Relaxed structures from a DFT study of an adlayer of atomic H on Al-terminated Ni2Al3(10-11)

They can include metastable forms and reference structures, such as a clean host or a free molecule. Learned potentials proposed many of the starting structures, and made any amorphous part.

A slab (Al60H20Ni30), relaxed in rev-vdW-DF2 with the first 50 atoms held:
110
Lattice="11.7163 0 0 -5.5533 10.3166 0 0 0 22.5" pbc="T T F"
Al 5.361 1.13 6
Al 1.908 3.193 6
Al -1.546 5.256 6
Al 6.716 7.32 6
Al 3.262 9.383 6
Al 2.685 0.572 6.107
Al 8.154 1.882 6.054
Al -0.769 2.635 6.107
Al 4.7 3.946 6.054
Al 7.493 4.698 6.107
Al 1.246 6.009 6.054
Al 4.039 6.762 6.107
Al -2.208 8.072 6.054
Al 0.585 8.825 6.107
Al 6.055 10.136 6.054
Ni 9.837 0.777 7.418
Ni 6.383 2.841 7.418
Ni 2.929 4.904 7.418
Ni -0.524 6.967 7.418
Ni -3.978 9.031 7.418
Ni 7.162 0.221 7.528
Ni 3.708 2.284 7.528
Ni 0.254 4.348 7.528
Ni -3.2 6.411 7.528
Ni 5.063 8.474 7.528
Al 2.598 0.427 8.839
Al -0.856 2.49 8.839
Al 7.407 4.553 8.839
Al 3.953 6.617 8.839
Al 0.499 8.68 8.839
Al 5.391 1.179 8.892
Al 8.184 1.932 8.946
Al 1.937 3.243 8.892
Al 4.73 3.995 8.946
Al -1.517 5.306 8.892
Al 1.276 6.059 8.946
Al 6.746 7.369 8.892
Al -2.178 8.122 8.946
Al 3.292 9.433 8.892
Al 6.085 10.185 8.946
Ni 7.074 0.074 10.257
Ni 3.62 2.138 10.257
Ni 0.166 4.201 10.257
Ni -3.287 6.264 10.257
Ni 4.975 8.328 10.257
Ni 0.945 1.582 10.366
Ni 9.207 3.645 10.366
Ni 5.753 5.708 10.366
Ni 2.299 7.771 10.366
Ni -1.155 9.835 10.366
Al 2.573 0.396 11.7
Al 5.458 1.266 11.702
Al 8.106 1.831 11.699
Al -0.813 2.573 11.729
Al 1.958 3.296 11.689
Al 4.631 3.828 11.651
Al 1.169 5.951 11.677
Al 3.982 6.625 11.716
Al -2.277 7.993 11.682
Al 3.345 9.524 11.662
Al 5.986 10.026 11.658
Al 7.435 4.567 11.752
Al -1.475 5.412 11.768
Al 6.755 7.372 11.793
Al 0.571 8.784 11.782
Ni 9.886 0.935 13.078
Ni 0.858 1.364 13.065
Ni 2.906 4.956 13.13
Ni 5.597 5.47 13.074
Ni 2.315 7.611 13.07
Ni -0.433 7.2 13.212
Ni -1.252 9.721 13.167
Ni 6.488 2.866 13.326
Ni 9.175 3.578 13.311
Ni -4.087 9.008 13.369
H 4.042 0.806 13.764
Al 1.893 3.162 14.303
Al 3.16 9.556 14.268
Al 5.883 0.892 14.422
Al -1.423 5.352 14.448
H 9.329 0.973 14.517
Al 4.592 3.699 14.509
Al 6.355 7.307 14.485
H 2.774 7.84 14.542
Al 7.353 4.865 14.57
Al 1.217 6.038 14.597
Al -2.388 7.879 14.557
Al 5.855 10.134 14.607
Al 2.456 0.416 14.664
Al -0.699 2.425 14.652
H 1.761 10.167 14.934
Al 3.857 6.128 14.951
H 3.36 2.54 15.116
Al 8.069 2.516 15.191
Al -0.051 8.679 15.236
H -2.486 6.286 15.405
H 4.487 9.292 15.396
H 0.64 3.235 15.53
H -0.119 5.232 15.579
H 7.173 6.335 15.618
H 4.979 7.21 15.649
H 5.413 0.103 15.868
H -0.489 1.095 15.853
H 4.447 4.704 15.936
H 2.394 6.172 15.963
H -1.617 8.397 16.026
H 7.529 4.042 16.055
H 2.643 0.522 16.248
H 0.961 8.061 16.319
H 8.333 1.693 16.533

A slab (Al60H20Ni30), relaxed in rev-vdW-DF2 with the first 50 atoms held:
110
Lattice="11.7163 0 0 -5.5533 10.3166 0 0 0 22.5" pbc="T T F"
Al 5.361 1.13 6
Al 1.908 3.193 6
Al -1.546 5.256 6
Al 6.716 7.32 6
Al 3.262 9.383 6
Al 2.685 0.572 6.107
Al 8.154 1.882 6.054
Al -0.769 2.635 6.107
Al 4.7 3.946 6.054
Al 7.493 4.698 6.107
Al 1.246 6.009 6.054
Al 4.039 6.762 6.107
Al -2.208 8.072 6.054
Al 0.585 8.825 6.107
Al 6.055 10.136 6.054
Ni 9.837 0.777 7.418
Ni 6.383 2.841 7.418
Ni 2.929 4.904 7.418
Ni -0.524 6.967 7.418
Ni -3.978 9.031 7.418
Ni 7.162 0.221 7.528
Ni 3.708 2.284 7.528
Ni 0.254 4.348 7.528
Ni -3.2 6.411 7.528
Ni 5.063 8.474 7.528
Al 2.598 0.427 8.839
Al -0.856 2.49 8.839
Al 7.407 4.553 8.839
Al 3.953 6.617 8.839
Al 0.499 8.68 8.839
Al 5.391 1.179 8.892
Al 8.184 1.932 8.946
Al 1.937 3.243 8.892
Al 4.73 3.995 8.946
Al -1.517 5.306 8.892
Al 1.276 6.059 8.946
Al 6.746 7.369 8.892
Al -2.178 8.122 8.946
Al 3.292 9.433 8.892
Al 6.085 10.185 8.946
Ni 7.074 0.074 10.257
Ni 3.62 2.138 10.257
Ni 0.166 4.201 10.257
Ni -3.287 6.264 10.257
Ni 4.975 8.328 10.257
Ni 0.945 1.582 10.366
Ni 9.207 3.645 10.366
Ni 5.753 5.708 10.366
Ni 2.299 7.771 10.366
Ni -1.155 9.835 10.366
Al 8.07 1.831 11.733
Al -0.852 2.558 11.743
Al 1.959 3.319 11.694
Al 4.629 3.84 11.671
Al 7.426 4.56 11.736
Al -1.48 5.382 11.717
Al 1.198 5.923 11.653
Al 3.995 6.665 11.745
Al -2.277 7.994 11.664
Al 0.547 8.754 11.689
Al 3.34 9.545 11.657
Al 6.008 10.01 11.714
Al 2.63 0.439 11.791
Al 5.411 1.227 11.796
Al 6.777 7.385 11.8
Ni 0.831 1.425 13.026
Ni -0.408 7.082 13.035
Ni 5.634 5.505 13.065
Ni 2.276 7.634 13.08
Ni -1.235 9.669 13.131
Ni 9.858 0.935 13.192
Ni 9.152 3.566 13.242
Ni 2.902 5.004 13.159
Ni 6.453 2.894 13.326
Ni -3.914 9.016 13.359
H 1.771 1.479 14.221
Al 3.456 9.263 14.246
Al 1.9 3.255 14.369
Al -1.331 5.295 14.375
H 9.007 0.714 14.522
Al 5.573 1.021 14.489
Al 6.569 7.29 14.492
Al -2.153 7.823 14.52
Al 0.618 8.701 14.483
Al 4.603 3.781 14.553
Al 7.42 4.76 14.564
Al 6.127 10.124 14.658
Al -0.788 2.377 14.815
Al 1.308 6.192 14.781
Al 3.974 6.291 14.874
H 3.347 2.704 15.225
H 1.2 10.158 15.16
Al -2.375 10.26 15.241
Al 8.21 2.421 15.28
H 4.762 9.171 15.345
H -2.221 6.314 15.449
H 0.598 3.233 15.526
H -0.016 5.3 15.543
H 7.397 6.229 15.552
H 5.243 7.176 15.667
H -0.226 0.928 15.909
H 4.63 0.859 15.904
H 4.5 4.822 15.919
H 0.745 7.667 15.852
H 2.646 6.372 16.015
H -1.948 8.699 16.024
H 9.817 2.583 16.098
H 7.695 3.97 16.073
H 2.157 0.541 16.315
H 7.642 1.428 16.396

A slab (Al60H20Ni30), relaxed in rev-vdW-DF2 with the first 50 atoms held:
110
Lattice="11.7163 0 0 -5.5533 10.3166 0 0 0 22.5" pbc="T T F"
Al 5.361 1.13 6
Al 1.908 3.193 6
Al -1.546 5.256 6
Al 6.716 7.32 6
Al 3.262 9.383 6
Al 2.685 0.572 6.107
Al 8.154 1.882 6.054
Al -0.769 2.635 6.107
Al 4.7 3.946 6.054
Al 7.493 4.698 6.107
Al 1.246 6.009 6.054
Al 4.039 6.762 6.107
Al -2.208 8.072 6.054
Al 0.585 8.825 6.107
Al 6.055 10.136 6.054
Ni 9.837 0.777 7.418
Ni 6.383 2.841 7.418
Ni 2.929 4.904 7.418
Ni -0.524 6.967 7.418
Ni -3.978 9.031 7.418
Ni 7.162 0.221 7.528
Ni 3.708 2.284 7.528
Ni 0.254 4.348 7.528
Ni -3.2 6.411 7.528
Ni 5.063 8.474 7.528
Al 2.598 0.427 8.839
Al -0.856 2.49 8.839
Al 7.407 4.553 8.839
Al 3.953 6.617 8.839
Al 0.499 8.68 8.839
Al 5.391 1.179 8.892
Al 8.184 1.932 8.946
Al 1.937 3.243 8.892
Al 4.73 3.995 8.946
Al -1.517 5.306 8.892
Al 1.276 6.059 8.946
Al 6.746 7.369 8.892
Al -2.178 8.122 8.946
Al 3.292 9.433 8.892
Al 6.085 10.185 8.946
Ni 7.074 0.074 10.257
Ni 3.62 2.138 10.257
Ni 0.166 4.201 10.257
Ni -3.287 6.264 10.257
Ni 4.975 8.328 10.257
Ni 0.945 1.582 10.366
Ni 9.207 3.645 10.366
Ni 5.753 5.708 10.366
Ni 2.299 7.771 10.366
Ni -1.155 9.835 10.366
Al 4.656 3.852 11.622
Al 3.334 9.531 11.647
Al 5.423 1.247 11.699
Al 8.097 1.787 11.683
Al -0.84 2.519 11.746
Al 7.423 4.568 11.676
Al -1.473 5.37 11.681
Al 1.261 5.878 11.652
Al -2.25 7.978 11.712
Al 0.526 8.741 11.747
Al 2.577 0.461 11.778
Al 1.986 3.301 11.751
Al 4.007 6.714 11.765
Al 6.794 7.421 11.787
Al 6.01 10.048 11.766
Ni 5.676 5.536 13.033
Ni 9.075 3.518 13.107
Ni 3.073 4.996 13.146
Ni -0.403 7.001 13.103
Ni 2.189 7.606 13.057
Ni -1.258 9.738 13.131
Ni 6.477 2.858 13.167
Ni 9.848 0.891 13.256
Ni 0.84 1.469 13.333
Ni -3.912 9.054 13.408
Al 3.439 9.119 14.182
Al 5.991 0.954 14.347
Al -1.571 5.245 14.341
H 0.023 6.022 14.272
Al 1.974 3.303 14.429
Al 4.669 3.578 14.43
H 4.354 0.222 14.498
Al 7.376 4.667 14.478
Al 6.704 7.253 14.501
H 9.089 0.536 14.631
Al -0.848 2.638 14.63
Al -2.098 7.969 14.65
Al 2.532 0.473 14.808
Al 0.576 8.416 14.766
Al 5.989 10.065 14.77
Al 1.813 6.042 14.926
Al 4.406 6.041 15.008
H 4.824 8.72 15.025
Al 8.3 2.362 15.111
H 3.419 2.52 15.146
H -0.604 4.219 15.359
H 7.584 6.089 15.432
H 0.994 9.942 15.376
H -2.128 6.389 15.504
H 1.526 4.39 15.733
H 4.78 4.519 15.902
H 5.592 7.01 15.851
H -0.921 8.397 15.859
H 7.364 1.366 15.99
H 9.85 2.403 16.013
H 7.675 3.799 15.966
H 1.07 7.187 15.995
H 3.148 6.306 16.109
H 11.545 0.063 16.35
H 2.804 0.432 16.382

A slab (Al60H25Ni30), relaxed in rev-vdW-DF2 with the first 50 atoms held:
115
Lattice="11.7163 0 0 -5.5533 10.3166 0 0 0 22.5" pbc="T T F"
Al 5.361 1.13 6
Al 1.908 3.193 6
Al -1.546 5.256 6
Al 6.716 7.32 6
Al 3.262 9.383 6
Al 2.685 0.572 6.107
Al 8.154 1.882 6.054
Al -0.769 2.635 6.107
Al 4.7 3.946 6.054
Al 7.493 4.698 6.107
Al 1.246 6.009 6.054
Al 4.039 6.762 6.107
Al -2.208 8.072 6.054
Al 0.585 8.825 6.107
Al 6.055 10.136 6.054
Ni 9.837 0.777 7.418
Ni 6.383 2.841 7.418
Ni 2.929 4.904 7.418
Ni -0.524 6.967 7.418
Ni -3.978 9.031 7.418
Ni 7.162 0.221 7.528
Ni 3.708 2.284 7.528
Ni 0.254 4.348 7.528
Ni -3.2 6.411 7.528
Ni 5.063 8.474 7.528
Al 2.598 0.427 8.839
Al -0.856 2.49 8.839
Al 7.407 4.553 8.839
Al 3.953 6.617 8.839
Al 0.499 8.68 8.839
Al 5.391 1.179 8.892
Al 8.184 1.932 8.946
Al 1.937 3.243 8.892
Al 4.73 3.995 8.946
Al -1.517 5.306 8.892
Al 1.276 6.059 8.946
Al 6.746 7.369 8.892
Al -2.178 8.122 8.946
Al 3.292 9.433 8.892
Al 6.085 10.185 8.946
Ni 7.074 0.074 10.257
Ni 3.62 2.138 10.257
Ni 0.166 4.201 10.257
Ni -3.287 6.264 10.257
Ni 4.975 8.328 10.257
Ni 0.945 1.582 10.366
Ni 9.207 3.645 10.366
Ni 5.753 5.708 10.366
Ni 2.299 7.771 10.366
Ni -1.155 9.835 10.366
Al 2.56 0.345 11.663
Al 8.062 1.798 11.723
Al 4.627 3.83 11.655
Al 7.374 4.558 11.672
Al -1.461 5.375 11.675
Al 1.245 5.896 11.666
Al 3.977 6.637 11.698
Al -2.261 7.919 11.677
Al 0.527 8.727 11.709
Al 3.332 9.557 11.732
Al 5.992 10.038 11.691
Al 5.4 1.202 11.846
Al -0.832 2.553 11.764
Al 1.97 3.316 11.784
Al 6.764 7.393 11.784
Ni 9.041 3.582 13.005
Ni 2.259 7.681 13.049
Ni -1.315 9.601 13.05
Ni 0.892 1.404 13.122
Ni 5.625 5.521 13.058
Ni -0.347 7.024 13.131
Ni 6.418 2.879 13.23
Ni 2.989 5.037 13.205
Ni 9.914 0.981 13.28
Ni -3.901 8.952 13.335
H 3.688 7.796 13.549
H 2.245 1.881 13.7
H 4.464 0.317 14.191
Al -1.444 5.121 14.27
Al 4.596 3.648 14.467
Al 7.397 4.665 14.48
H -0.093 6.345 14.507
Al 6.687 7.229 14.492
Al 3.299 9.346 14.526
Al 6.058 9.992 14.535
Al -2.162 7.84 14.613
Al 2.656 0.315 14.656
H 9.355 0.764 14.71
Al 1.884 3.624 14.719
Al 0.386 8.668 14.684
H 4.939 8.814 14.923
H 1.242 10.096 14.904
Al 6.097 1.356 15.032
Al -0.421 2.239 15.043
Al 8.571 2.478 15.019
H -0.318 4.099 14.992
Al 1.751 6.378 14.998
Al 4.395 6.087 15.059
H 3.359 2.731 15.276
H 7.568 6.093 15.431
H -2.143 6.238 15.417
H -1.142 8.469 15.844
H 1.069 2.734 15.929
H 5.613 7.063 15.861
H -0.163 0.632 15.968
H 7.631 1.517 15.992
H 7.87 3.865 15.954
H 4.736 4.618 15.966
H 1.365 5.052 15.953
H 1.091 7.725 15.963
H 10.015 2.571 16.111
H 3.175 6.654 16.057
H 2.99 9.263 16.094
H 2.653 0.558 16.224
H 5.188 1.185 16.336

A slab (Al60H25Ni30), relaxed in rev-vdW-DF2 with the first 50 atoms held:
115
Lattice="11.7163 0 0 -5.5533 10.3166 0 0 0 22.5" pbc="T T F"
Al 5.361 1.13 6
Al 1.908 3.193 6
Al -1.546 5.256 6
Al 6.716 7.32 6
Al 3.262 9.383 6
Al 2.685 0.572 6.107
Al 8.154 1.882 6.054
Al -0.769 2.635 6.107
Al 4.7 3.946 6.054
Al 7.493 4.698 6.107
Al 1.246 6.009 6.054
Al 4.039 6.762 6.107
Al -2.208 8.072 6.054
Al 0.585 8.825 6.107
Al 6.055 10.136 6.054
Ni 9.837 0.777 7.418
Ni 6.383 2.841 7.418
Ni 2.929 4.904 7.418
Ni -0.524 6.967 7.418
Ni -3.978 9.031 7.418
Ni 7.162 0.221 7.528
Ni 3.708 2.284 7.528
Ni 0.254 4.348 7.528
Ni -3.2 6.411 7.528
Ni 5.063 8.474 7.528
Al 2.598 0.427 8.839
Al -0.856 2.49 8.839
Al 7.407 4.553 8.839
Al 3.953 6.617 8.839
Al 0.499 8.68 8.839
Al 5.391 1.179 8.892
Al 8.184 1.932 8.946
Al 1.937 3.243 8.892
Al 4.73 3.995 8.946
Al -1.517 5.306 8.892
Al 1.276 6.059 8.946
Al 6.746 7.369 8.892
Al -2.178 8.122 8.946
Al 3.292 9.433 8.892
Al 6.085 10.185 8.946
Ni 7.074 0.074 10.257
Ni 3.62 2.138 10.257
Ni 0.166 4.201 10.257
Ni -3.287 6.264 10.257
Ni 4.975 8.328 10.257
Ni 0.945 1.582 10.366
Ni 9.207 3.645 10.366
Ni 5.753 5.708 10.366
Ni 2.299 7.771 10.366
Ni -1.155 9.835 10.366
Al 7.353 4.523 11.623
Al -2.268 7.949 11.649
Al 2.586 0.386 11.69
Al 8.062 1.773 11.69
Al -0.825 2.535 11.741
Al 1.984 3.33 11.712
Al 4.654 3.821 11.659
Al 1.203 5.905 11.714
Al 3.97 6.62 11.715
Al 6.763 7.409 11.745
Al 0.503 8.703 11.7
Al 3.338 9.543 11.726
Al 5.991 10.041 11.677
Al -1.468 5.357 11.811
Al 5.399 1.195 11.859
Ni 9.033 3.517 12.958
Ni 0.889 1.419 13.071
Ni 5.66 5.532 13.113
Ni 2.236 7.678 13.061
Ni -1.306 9.597 13.094
Ni 6.466 2.881 13.201
Ni 3.05 4.96 13.215
Ni -0.397 7.046 13.21
Ni -3.946 9.044 13.233
Ni 9.907 0.966 13.261
H 3.679 7.836 13.507
H 2.279 1.615 13.659
H -2.366 4.792 13.776
H 4.328 0.436 14.118
H -0.166 3.988 14.437
Al 7.493 4.708 14.401
Al 6.683 7.306 14.412
Al 2.025 3.253 14.472
Al 4.682 3.61 14.473
Al -2.27 7.719 14.453
Al 3.297 9.35 14.538
Al 6.067 10.029 14.524
H 1.415 10.214 14.496
Al 0.487 8.728 14.604
H 9.394 0.769 14.712
Al 1.783 6.175 14.775
H 4.964 8.783 14.912
Al 6.135 1.317 14.958
Al -0.396 2.293 14.963
Al 8.589 2.475 15.006
Al -0.786 5.455 14.972
H 8.154 6.381 15.015
Al -2.773 10.152 15.013
H 3.508 2.562 15.17
Al 4.472 6.035 15.151
H -0.166 0.686 15.936
H 1.112 2.843 15.856
H 7.934 3.988 15.876
H 5.821 7.008 15.917
H -2.267 8.604 15.91
H 7.641 1.558 16
H 10.056 2.673 16.034
H 4.773 4.553 16.01
H 0.765 5.618 15.974
H 3.146 6.615 16.007
H 2.979 9.274 16.102
H 0.473 8.519 16.193
H 2.501 0.728 16.288
H 5.242 1.026 16.251
H -1.685 5.249 16.275

A slab (Al60H25Ni30), relaxed in rev-vdW-DF2 with the first 50 atoms held:
115
Lattice="11.7163 0 0 -5.5533 10.3166 0 0 0 22.5" pbc="T T F"
Al 5.361 1.13 6
Al 1.908 3.193 6
Al -1.546 5.256 6
Al 6.716 7.32 6
Al 3.262 9.383 6
Al 2.685 0.572 6.107
Al 8.154 1.882 6.054
Al -0.769 2.635 6.107
Al 4.7 3.946 6.054
Al 7.493 4.698 6.107
Al 1.246 6.009 6.054
Al 4.039 6.762 6.107
Al -2.208 8.072 6.054
Al 0.585 8.825 6.107
Al 6.055 10.136 6.054
Ni 9.837 0.777 7.418
Ni 6.383 2.841 7.418
Ni 2.929 4.904 7.418
Ni -0.524 6.967 7.418
Ni -3.978 9.031 7.418
Ni 7.162 0.221 7.528
Ni 3.708 2.284 7.528
Ni 0.254 4.348 7.528
Ni -3.2 6.411 7.528
Ni 5.063 8.474 7.528
Al 2.598 0.427 8.839
Al -0.856 2.49 8.839
Al 7.407 4.553 8.839
Al 3.953 6.617 8.839
Al 0.499 8.68 8.839
Al 5.391 1.179 8.892
Al 8.184 1.932 8.946
Al 1.937 3.243 8.892
Al 4.73 3.995 8.946
Al -1.517 5.306 8.892
Al 1.276 6.059 8.946
Al 6.746 7.369 8.892
Al -2.178 8.122 8.946
Al 3.292 9.433 8.892
Al 6.085 10.185 8.946
Ni 7.074 0.074 10.257
Ni 3.62 2.138 10.257
Ni 0.166 4.201 10.257
Ni -3.287 6.264 10.257
Ni 4.975 8.328 10.257
Ni 0.945 1.582 10.366
Ni 9.207 3.645 10.366
Ni 5.753 5.708 10.366
Ni 2.299 7.771 10.366
Ni -1.155 9.835 10.366
Al 2.547 0.342 11.657
Al 8.061 1.816 11.676
Al -0.825 2.534 11.707
Al 4.648 3.823 11.656
Al 7.435 4.558 11.69
Al 1.205 5.898 11.728
Al 3.956 6.614 11.685
Al 6.769 7.456 11.725
Al -2.259 7.954 11.704
Al 0.516 8.709 11.722
Al 3.317 9.509 11.676
Al 5.941 10.032 11.674
Al 5.437 1.232 11.819
Al 1.967 3.276 11.826
Al -1.456 5.362 11.775
Ni 0.846 1.359 13.037
Ni 9.162 3.512 13.017
Ni 9.842 0.908 13.102
Ni 5.661 5.528 13.068
Ni 2.27 7.631 13.066
Ni -1.307 9.658 13.145
Ni 6.48 2.974 13.225
Ni 2.978 4.956 13.24
H 7.095 5.936 13.313
Ni -0.392 7.112 13.259
Ni -4.078 9.079 13.322
H 4.091 0.774 13.755
H 1.727 2.025 14.139
Al 3.257 9.395 14.289
H 9.082 0.882 14.451
Al 4.503 3.728 14.496
Al -1.782 5.22 14.466
H -3.026 6.428 14.505
Al 4.007 6.655 14.525
Al -0.854 2.43 14.634
Al 6.665 7.339 14.56
Al -2.289 7.995 14.648
Al 5.9 10.136 14.621
Al 2.514 0.409 14.661
H -0.412 6.424 14.66
Al 0.524 8.952 14.655
Al 5.758 1.402 14.79
Al 8.253 2.55 14.998
H 0.041 3.77 15.038
Al 1.756 3.875 15.012
Al 1.499 6.563 15.043
Al 6.772 4.668 15.092
H 1.959 9.851 15.245
H 4.314 2.215 15.391
H 5.198 7.428 15.466
H 4.541 9.333 15.451
H 5.532 0.051 15.743
H -0.258 1.042 15.822
H 7.026 6.207 15.832
H 7.25 1.554 15.934
H 9.713 2.531 15.959
H 5.279 4.346 15.975
H 1.153 5.287 16.018
H 3.059 6.668 15.978
H 0.876 7.941 16.011
H -1.66 5.045 16.059
H 2.676 0.561 16.229
H 7.763 3.843 16.159
H -2.056 8.087 16.235
H 2.134 3.047 16.325

A slab (Al60H29Ni30), relaxed in rev-vdW-DF2 with the first 50 atoms held:
119
Lattice="11.7163 0 0 -5.5533 10.3166 0 0 0 22.5" pbc="T T F"
Al 5.361 1.13 6
Al 1.908 3.193 6
Al -1.546 5.256 6
Al 6.716 7.32 6
Al 3.262 9.383 6
Al 2.685 0.572 6.107
Al 8.154 1.882 6.054
Al -0.769 2.635 6.107
Al 4.7 3.946 6.054
Al 7.493 4.698 6.107
Al 1.246 6.009 6.054
Al 4.039 6.762 6.107
Al -2.208 8.072 6.054
Al 0.585 8.825 6.107
Al 6.055 10.136 6.054
Ni 9.837 0.777 7.418
Ni 6.383 2.841 7.418
Ni 2.929 4.904 7.418
Ni -0.524 6.967 7.418
Ni -3.978 9.031 7.418
Ni 7.162 0.221 7.528
Ni 3.708 2.284 7.528
Ni 0.254 4.348 7.528
Ni -3.2 6.411 7.528
Ni 5.063 8.474 7.528
Al 2.598 0.427 8.839
Al -0.856 2.49 8.839
Al 7.407 4.553 8.839
Al 3.953 6.617 8.839
Al 0.499 8.68 8.839
Al 5.391 1.179 8.892
Al 8.184 1.932 8.946
Al 1.937 3.243 8.892
Al 4.73 3.995 8.946
Al -1.517 5.306 8.892
Al 1.276 6.059 8.946
Al 6.746 7.369 8.892
Al -2.178 8.122 8.946
Al 3.292 9.433 8.892
Al 6.085 10.185 8.946
Ni 7.074 0.074 10.257
Ni 3.62 2.138 10.257
Ni 0.166 4.201 10.257
Ni -3.287 6.264 10.257
Ni 4.975 8.328 10.257
Ni 0.945 1.582 10.366
Ni 9.207 3.645 10.366
Ni 5.753 5.708 10.366
Ni 2.299 7.771 10.366
Ni -1.155 9.835 10.366
Al -2.256 8.001 11.625
Al 2.633 0.485 11.713
Al 8.088 1.793 11.703
Al -0.882 2.449 11.704
Al 1.99 3.317 11.712
Al 4.64 3.871 11.722
Al 7.46 4.628 11.744
Al -1.489 5.348 11.718
Al 1.15 5.875 11.655
Al 3.912 6.632 11.684
Al 6.838 7.466 11.669
Al 0.49 8.644 11.656
Al 3.315 9.48 11.685
Al 6.005 10.019 11.695
Al 5.44 1.268 11.789
Ni 5.663 5.668 13.04
Ni 0.805 1.393 13.099
Ni 2.097 7.516 13.098
Ni -1.201 9.635 13.088
Ni 9.129 3.451 13.204
Ni 2.973 5.03 13.231
Ni -0.58 7.02 13.174
Ni -3.816 9.191 13.215
Ni 9.852 0.756 13.257
Ni 6.481 3.027 13.259
H -1.229 4.103 13.479
H 5.494 0.071 13.84
H 0.33 2.583 13.912
H 5.051 6.807 13.934
H 3.568 2.032 13.967
H -1.932 6.469 13.973
Al 6.592 7.552 14.331
Al 3.157 9.19 14.277
Al 1.994 3.269 14.39
Al 0.542 8.684 14.546
Al 7.784 1.55 14.568
Al 0.915 5.782 14.55
H 9.935 0.088 14.683
Al 2.589 0.707 14.73
Al 7.308 4.887 14.687
Al -2.088 8.129 14.721
H -3.789 8.758 14.693
Al 5.017 1.674 14.826
H 6.565 3.056 14.786
Al 4.688 4.448 14.894
Al -5.452 10.31 14.917
H 1.958 10.131 15.015
H 0.625 4.161 15.054
Al -1.711 4.92 15.083
Al 3.198 6.662 15.111
Al 10.224 2.189 15.16
H 5.773 8.708 15.416
H 7.316 6.635 15.484
H 6.296 1.129 15.743
H 2.188 2.337 15.75
H 3.607 8.297 15.725
H 3.886 0.708 15.835
H 4.533 3.057 15.851
H 6.125 4.756 15.945
H 8.543 5.055 15.935
H 1.439 0.116 16.006
H 8.667 1.87 16.02
H -0.589 5.723 15.954
H 1.744 6.3 16.022
H -0.548 1.179 16.143
H -1.274 3.538 16.109
H 4.229 5.835 16.123
H 0.43 8.793 16.144
H -2.249 7.878 16.287

A slab (Al60H29Ni30), relaxed in rev-vdW-DF2 with the first 50 atoms held:
119
Lattice="11.7163 0 0 -5.5533 10.3166 0 0 0 22.5" pbc="T T F"
Al 5.361 1.13 6
Al 1.908 3.193 6
Al -1.546 5.256 6
Al 6.716 7.32 6
Al 3.262 9.383 6
Al 2.685 0.572 6.107
Al 8.154 1.882 6.054
Al -0.769 2.635 6.107
Al 4.7 3.946 6.054
Al 7.493 4.698 6.107
Al 1.246 6.009 6.054
Al 4.039 6.762 6.107
Al -2.208 8.072 6.054
Al 0.585 8.825 6.107
Al 6.055 10.136 6.054
Ni 9.837 0.777 7.418
Ni 6.383 2.841 7.418
Ni 2.929 4.904 7.418
Ni -0.524 6.967 7.418
Ni -3.978 9.031 7.418
Ni 7.162 0.221 7.528
Ni 3.708 2.284 7.528
Ni 0.254 4.348 7.528
Ni -3.2 6.411 7.528
Ni 5.063 8.474 7.528
Al 2.598 0.427 8.839
Al -0.856 2.49 8.839
Al 7.407 4.553 8.839
Al 3.953 6.617 8.839
Al 0.499 8.68 8.839
Al 5.391 1.179 8.892
Al 8.184 1.932 8.946
Al 1.937 3.243 8.892
Al 4.73 3.995 8.946
Al -1.517 5.306 8.892
Al 1.276 6.059 8.946
Al 6.746 7.369 8.892
Al -2.178 8.122 8.946
Al 3.292 9.433 8.892
Al 6.085 10.185 8.946
Ni 7.074 0.074 10.257
Ni 3.62 2.138 10.257
Ni 0.166 4.201 10.257
Ni -3.287 6.264 10.257
Ni 4.975 8.328 10.257
Ni 0.945 1.582 10.366
Ni 9.207 3.645 10.366
Ni 5.753 5.708 10.366
Ni 2.299 7.771 10.366
Ni -1.155 9.835 10.366
Al -2.281 7.979 11.638
Al 0.475 8.644 11.639
Al 2.594 0.463 11.691
Al 8.067 1.754 11.691
Al -0.876 2.43 11.687
Al 1.988 3.331 11.746
Al 4.644 3.861 11.736
Al 7.446 4.558 11.702
Al 1.179 5.909 11.653
Al 6.819 7.438 11.7
Al 3.314 9.486 11.712
Al 6.006 10.026 11.714
Al -1.485 5.326 11.773
Al 3.988 6.694 11.768
Al 5.413 1.247 11.873
Ni 5.758 5.592 12.966
Ni -1.261 9.63 13.044
Ni 0.815 1.438 13.144
Ni 9.124 3.352 13.114
Ni 2.135 7.633 13.072
Ni 9.866 0.793 13.228
Ni 3.012 5.09 13.234
Ni -0.569 7.064 13.2
Ni -3.903 9.201 13.239
Ni 6.463 3.012 13.319
H 5.478 0.104 13.631
H -1.544 4.349 13.669
H 0.465 2.761 13.845
H -1.78 6.502 14.068
H 7.824 3.478 14.183
H 3.507 2.249 14.271
Al 6.275 7.58 14.254
Al 1.117 5.926 14.441
Al 3.214 9.312 14.356
Al 2.988 0.654 14.508
Al 2.096 3.319 14.519
Al 0.539 8.788 14.503
H 10.124 0.133 14.635
H 4.744 8.036 14.623
Al 7.889 1.639 14.685
Al -2.132 8.176 14.719
H -3.949 8.589 14.653
Al 4.719 4.566 14.843
Al 7.208 5.208 14.797
H 0.34 4.54 14.941
H 1.854 10.279 14.933
Al 10.452 2.254 15.01
Al 3.331 6.894 15.14
Al 0.493 0.178 15.223
Al 5.338 2.038 15.259
Al -1.352 5.086 15.349
H 8.654 5.262 15.599
H 6.967 6.84 15.606
H 4.372 0.801 15.777
H 3.202 8.543 15.92
H 2.081 0.443 15.967
H 8.963 1.909 15.981
H 6.182 4.72 16.023
H 1.838 6.394 15.961
H -0.259 1.445 16.139
H 1.884 3.047 16.085
H 4.516 3.333 16.05
H -1.21 3.541 16.08
H 4.351 6.003 16.096
H 0.345 8.889 16.09
H 6.056 9.27 16.075
H 6.708 1.754 16.216
H -2.335 8.011 16.284
H -0.903 5.946 16.611
